First-principles data

monoclinic Be2MnCl6 in C2/c by r2SCAN+U => energy above hull 38 meV/atom, density 2.26 g/cm³
tetragonal NH4InBr4 in I4_1/a by r2SCAN+rVV10 => distance to the next valence band 0.00 eV
Rb2KGdI6 in C2 by r2SCAN+rVV10 => magnetic moment 0.70 μB per atom
orthorhombic Ba2MgAg3 in Fmmm by r²SCAN => field gradient Vzz (Mg) 1.63 ×10²¹ V/m², field gradient's asymmetry (Mg) 0.04, quadrupole coupling size (Mg) 7.85 MHz, highest NQR line (Mg) 2.35 MHz
monoclinic CeVO3 in P2_1/c by r2SCAN+U => effective density of valence states at 300 K 8e+20 per cm³, distance to the next valence band of its spin 0.00 eV, distance to the valence top of the other spin 0.60 eV
rhombohedral MgPt6Zn8 in R-3 by r²SCAN => width of hyperbolic range 0.00 eV, mean interband ε2 from 800 to 2500 nm 41
monoclinic Fe2VO3(PO4) in Cm by r2SCAN+U => electron effective mass 7.20 electron masses
tetragonal Ti4CrGa3 in I4/mmm by r²SCAN => nearest neighbours (Ti–Cr) 2.66 Å, nearest neighbours (Ti–Ga) 2.66 Å
tetragonal Ta5Ga2Si in I4/mcm by r²SCAN => mean Bader basin volume (Ta) 16.2 Å³, mean Bader basin volume (Ga) 15.7 Å³, mean Bader basin volume (Si) 18.5 Å³
Hf2TiPd3 in Cmmm by r²SCAN => states at the Fermi level 0.73 per eV per atom
triclinic AgGa5Al2 in P1 by r²SCAN => plasma frequency 7.48 eV, rms Fermi velocity 10.7 ×10⁵ m/s, resistivity times mean free path 10.2 ×10⁻¹⁶ Ω m², lowest plasma frequency 6.69 eV, highest plasma frequency 8.24 eV, resistivity times mean free path along best axis 8.50 ×10⁻¹⁶ Ω m²
cubic TiCu2Zn in F-43m by r²SCAN => wavelength (dip in reflectance) 460 nm, reflectance (dip in reflectance) 36 %
monoclinic NiAuZn3 in P2_1/m by r²SCAN => nearest neighbours (Ni–Zn) 2.55 Å, nearest neighbours (Au–Zn) 2.61 Å
orthorhombic TiNb2Bi in Cmcm by r²SCAN => bulk modulus 111 GPa
monoclinic La6SnAs2Te3 in C2/m by r2SCAN+rVV10 => states at the Fermi level per eV per atom of its element (Te 5s) 0.002, states at the Fermi level per eV per atom of its element (Te 5p) 0.067
MnFe5 in Cmmm by r²SCAN => formation energy 0.08 eV per atom
SrCa3Zn8 in R3m by r²SCAN => states at the Fermi level per eV per atom of its element (Sr 4d) 0.92, states at the Fermi level per eV per atom of its element (Ca 3d) 0.72, states at the Fermi level per eV per atom of its element (Zn 3d) 0.008
Cs3PdCl7 in P4/mbm by r2SCAN+rVV10 => nearest neighbours (Pd–Cl) 2.32 Å, nearest neighbours (Cs–Cl) 3.40 Å
orthorhombic La2Pd4In3 in Cmce by r²SCAN => electrons per atom (filled shells, In 5s) 1.1, band centre from the Fermi level (filled shells, In 5s) -5.95 eV, electrons per atom (filled shells, In 5p) 2.1, band centre from the Fermi level (filled shells, In 5p) -2.64 eV
TiMnSi2 in Pbam by r²SCAN => log moment slope with log volume 3.08, hydrostatic bulk modulus 155 GPa
Rb2NiMnSe4 in Fddd by r2SCAN+rVV10 => formation energy -0.88 eV per atom
orthorhombic Mg8PtSn2 in Immm by r²SCAN => plasma frequency 4.16 eV, rms Fermi velocity 7.11 ×10⁵ m/s, resistivity times mean free path 21.4 ×10⁻¹⁶ Ω m², lowest plasma frequency 3.51 eV, highest plasma frequency 4.95 eV, resistivity times mean free path along best axis 16.2 ×10⁻¹⁶ Ω m²
orthorhombic Ba2CaInTe5 in Cmc2_1 by r2SCAN+rVV10 => plasma frequency 1.28 eV, rms Fermi velocity 2.09 ×10⁵ m/s, resistivity times mean free path 65.8 ×10⁻¹⁶ Ω m², lowest plasma frequency 1.08 eV, highest plasma frequency 1.55 eV, resistivity times mean free path along best axis 45.0 ×10⁻¹⁶ Ω m²
monoclinic SrPb2PuO6 in C2/m by r2SCAN+U => sizes of spin moments (with spin-orbit coupling, Pu) 1.70 μB